DFT results

Compound, Case, Functional, Remark, Result
HF-assisted hydrolysis of the B–F bond of [BF3-F]⁻ in aqueous solution, "3 further explicit waters, etchant at 1 mol/L, direct path with no adduct", LC-ωPBE-D3(BJ)/SMD//B3LYP-D4, this method missed its lab check; the change with temperature is unreliable, "log10 k (Eyring, per bond, k in s⁻¹, 80 °C, 1 M etchant) -10.8"
the aqueous cleavage of the Si-Si bond of Si(SiH3)2(OH)-SiH3 (a cluster model of silicon) by OH⁻, "2 further explicit waters, etchant at 1 mol/L, associative path", r2SCAN-D4/SMD//B3LYP-D4, this method missed its lab check; the change with temperature is unreliable, "log10 k (Eyring, per bond, k in s⁻¹, 80 °C, 1 M etchant) 3.7"
"aqueous Ge(SiH3)3-OH + H3PO4 reaction (Ge–O cleavage, SiGe cluster model)", "3 further explicit waters, etchant at 1 mol/L, direct path with no adduct", PBE0-D3(BJ)/SMD//B3LYP-D4, this method missed its lab check; the change with temperature is unreliable, "log10 k (Eyring, per bond, k in s⁻¹, 80 °C, 1 M etchant) 3.8; log10 k (Eyring, per bond, k in s⁻¹, 160 °C, 1 M etchant) 3.5"
HF(aq) with H3O⁺(aq) cleaving the Si-Si bond of SiHF-Si on an edge of a ten-atom silicon cluster capped with H modelling a (100) surface, "3 further explicit waters, etchant at 1 mol/L, its parts already together, associative path", ωB97M-V/C-PCM//B3LYP-D4, "this method missed its lab check; the change with temperature is unreliable; B3LYP-D4 and ωB97M-V disagree, so the saddle may be misplaced", log10 of the pseudo-first-order Eyring rate constant per bond in s⁻¹ at 80 °C and 1 mol/L preassociated etchant -6.7
aqueous cleavage of the Ge-S bond of Ge(OH)3-SGeH3 (a cluster model of sulfur-passivated germanium) by HF, "3 further explicit waters, etchant at 1 mol/L, associative path", LC-ωPBE-D3(BJ)/SMD//B3LYP-D4, this method missed its lab check; the change with temperature is unreliable, "log10 k (Eyring, per bond, k in s⁻¹, 80 °C, 1 M etchant) 0.9"
aqueous-phase reaction of two molecules of HF with the low-k SiCOH model cluster Si(OSiH3)2(OH)–CH3 that breaks the Si–C bond, "3 further explicit waters, etchant at 1 mol/L, its parts already together, associative path", ωB97M-V/C-PCM//B3LYP-D4, this method missed its lab check; the change with temperature is unreliable, log10 of the pseudo-first-order Eyring rate constant per bond in s⁻¹ at 80 °C and 1 mol/L preassociated etchant -16.3
splitting of Ge(OH)3-OSiH3 (model cluster for the oxide of SiGe) at its Ge–O bond with OH⁻ as the etchant in aqueous medium, "1 further explicit water, etchant at 1 mol/L, associative path", r2SCAN-D4/SMD//B3LYP-D4, this method missed its lab check; the change with temperature is unreliable; with so few waters the barrier may be far off, "log10 k (Eyring, per bond, k in s⁻¹, 80 °C, 1 M etchant) 8.6"
reaction of aqueous HF2⁻ and NH4⁺ with SiH2(SiH3)-H that breaks its Si-H bond (a cluster representing silicon), "3 further explicit waters, etchant at 1 mol/L, its parts already together, associative path", LC-ωPBE-D3(BJ)/SMD//B3LYP-D4, this method missed its lab check; the change with temperature is unreliable, log10 of the pseudo-first-order Eyring rate constant per bond in s⁻¹ at 80 °C and 1 mol/L preassociated etchant -0.1